First-principles data

BLYP run on scheelite-type calcium molybdate [I41/a, no. 88], Fe-for-Ca substitution (Fe_Ca), sublattice concentration 1/4 finished: total magnetization of the cell = 4 μB, maximum site-projected spin moment = 3.514 μB
HSE03 run on W3VS7Te [P3m1], neutral W vacancy (site 3 of 3), 36-atom cell finished: total magnetization of the cell = 3.03 μB, maximum site-projected spin moment = 1.040 μB
rSCAN run on strontium dialuminate [C2/c, no. 15], Hf-for-Al substitution (Hf_Al) (site 2 of 2), sublattice concentration 1/8 finished: total magnetization of the cell = 1 μB, maximum site-projected spin moment = 0.287 μB
DFT (r2SCAN) run on RbTlIn2I4 [P2/m, no. 10], neutral vacancy on the I sublattice (V_I) (next to 3 In, 1 Rb and 2 Tl), 32-site supercell finished: total magnetization of the cell = 1 μB, maximum site-projected spin moment = 0.147 μB
r²SCAN+D3(BJ) run on Sc4InAlN6 [Pmm2], C substituting for N (site 1 of 6), 1 in 24 finished: total magnetization of the cell = 1 μB, maximum site-projected spin moment = 0.425 μB
DFT-PBEsol run on RbTlC2O6 [R-3, no. 148], neutral vacancy on the Tl sublattice (V_Tl), 40-site supercell finished: total magnetization of the cell = 3 μB, maximum site-projected spin moment = 0.147 μB
DFT (r2SCAN) run on ordered inverse spinel magnesium orthotitanate, Ga-for-Mg substitution (Ga_Mg) (6-fold site), sublattice concentration 1/8 finished: total magnetization of the cell = 0.998 μB, maximum site-projected spin moment = 0.287 μB
DFT-PBEsol run on FrCu3S2 [P-3m1], neutral S-on-Cu antisite, 36-atom cell (remark: doubtful) finished: total magnetization of the cell = 0.452 μB, maximum site-projected spin moment = 0.069 μB
DFT (LDA) run on Cd6S5Se [P1], P substituting for S (site 5 of 5), 1 in 10 (remark: doubtful) finished: total magnetization of the cell = 0.149 μB, maximum site-projected spin moment = 0.073 μB
DFT-PBEsol run on Sc4InGa3N8 [P3m1, no. 156], neutral vacancy on the N sublattice (V_N) (site 3 of 8), 48-site supercell (remark: doubtful: the moment doesn't fit the electron count, so bands are partly filled on this k-mesh) finished: total magnetization of the cell = 0.750 μB, maximum site-projected spin moment = 0.064 μB
r²SCAN+rVV10 run on manganese selenide [I-4m2, no. 119], Fe-for-Mn substitution (Fe_Mn), sublattice concentration 1/16 finished: total magnetization of the cell = 1 μB, maximum site-projected spin moment = 4.361 μB
DFT-PBEsol run on wolframite-type nickel molybdate, Pt-for-Mo substitution (Pt_Mo), sublattice concentration 1/4 finished: total magnetization of the cell = 6 μB, maximum site-projected spin moment = 1.169 μB
DFT (r2SCAN) run on americium oxychloride [P4/nmm, no. 129], neutral vacancy on the O sublattice (V_O), 24-site supercell finished: total magnetization of the cell = 50 μB, maximum site-projected spin moment = 5.563 μB
DD-PBE0 run on MgHgZn2S4 [I-42m], Cu substituting for Hg, 1 in 4 (remark: doubtful) finished: total magnetization of the cell = 1 μB
DFT-PBEsol run on CuRhSnSe4 [Imma, no. 74], Cd-for-Rh substitution (Cd_Rh), sublattice concentration 1/4 (remark: doubtful) finished: total magnetization of the cell = 0.228 μB, maximum site-projected spin moment = 0.021 μB
DFT-PBEsol run on tusionite (MnB2SnO6), neutral interstitial H atom (H_i), 40-site supercell finished: total magnetization of the cell = 19 μB, maximum site-projected spin moment = 4.268 μB
DFT-PBEsol run on RbTlS [R3m, no. 160], Ba-for-Rb substitution (Ba_Rb), sublattice concentration 1/12 (remark: doubtful: the moment doesn't fit the electron count, so bands are partly filled on this k-mesh) finished: total magnetization of the cell = 0.750 μB, maximum site-projected spin moment = 0.044 μB
vdW-DF-C09 run on HfSn4S2Se8 [P3m1, no. 156], Fe-for-Sn substitution (Fe_Sn) (site 2 of 4), sublattice concentration 1/12 finished: total magnetization of the cell = 1.988 μB, maximum site-projected spin moment = 1.940 μB
DFT-PBEsol run on Sr3Ca3As4P2 [P-62m, no. 189], Sn-for-P substitution (Sn_P), sublattice concentration 1/6 (remark: doubtful) finished: total magnetization of the cell = 0.245 μB, maximum site-projected spin moment = 0.035 μB
DFT-PBEsol run on K2MgH4Cr2O10 [P-1, no. 2], Cl-for-O substitution (Cl_O) (site 2 of 5), sublattice concentration 1/20 finished: total magnetization of the cell = 1 μB, maximum site-projected spin moment = 0.685 μB
TPSSh run on InGa3Se3S [R3m, no. 160], neutral Ga-on-Se antisite defect (Ga_Se) (site 1 of 3), 32-site supercell (remark: doubtful) finished: total magnetization of the cell = 0.000 μB, maximum site-projected spin moment = 0.000 μB
DFT (r2SCAN) run on HfSnO4 [I-4m2, no. 119], neutral vacancy on the Sn sublattice (V_Sn), 30-site supercell finished: total magnetization of the cell = 4 μB, maximum site-projected spin moment = 0.645 μB
r²SCAN+D3(BJ) run on Na4OI2 [I4/mmm, no. 139], Se-for-I substitution (Se_I), sublattice concentration 1/10 finished: total magnetization of the cell = 1 μB, maximum site-projected spin moment = 0.215 μB
r²SCAN+D3(BJ) run on GaAlSSe2 [Cc, no. 9], neutral vacancy on the Al sublattice (V_Al), 30-site supercell finished: total magnetization of the cell = 1 μB, maximum site-projected spin moment = 0.324 μB
rMS-RPBEl run on Ca2TeF2 [I4/mmm, no. 139], La-for-Ca substitution (La_Ca), sublattice concentration 1/10 finished: total magnetization of the cell = 1 μB, maximum site-projected spin moment = 0.310 μB
rev-vdW-DF2 run on wolframite-type magnesium tungstate [P2/c, no. 13], Re-for-W substitution (Re_W), sublattice concentration 1/4 finished: total magnetization of the cell = 1 μB
LDA+U run on ordered In1.5Al0.5O3 [R-3, no. 148], Zn-for-Al substitution (Zn_Al) (site 1 of 2), sublattice concentration 1/4 finished: total magnetization of the cell = 0.994 μB, maximum site-projected spin moment = 0.075 μB
DFT (r2SCAN) run on scheelite lutetium phosphate, Ba-for-Lu substitution (Ba_Lu), sublattice concentration 1/4 finished: total magnetization of the cell = 1 μB, maximum site-projected spin moment = 0.269 μB
DFT-PBEsol run on cubic Laves phase TiCo2, Au-for-Co substitution (Au_Co), sublattice concentration 1/16 (remark: doubtful) finished: total magnetization of the cell = 2.698 μB
HSEsol run on AgAl3As2Se2 [P-4m2], Sn substituting for As, 1 in 8 (remark: doubtful) finished: total magnetization of the cell = 0.998 μB
SOGGA11 run on Au9CuIn2 [P4/mmm, no. 123], Co-for-Au substitution (Co_Au) (site 4 of 4), sublattice concentration 1/18 (remark: doubtful) finished: total magnetization of the cell = 1.419 μB
r²SCAN+rVV10 run on strontium tungstate [C2/c, no. 15], Pt-for-W substitution (Pt_W), sublattice concentration 1/4 finished: total magnetization of the cell = 2 μB, maximum site-projected spin moment = 0.569 μB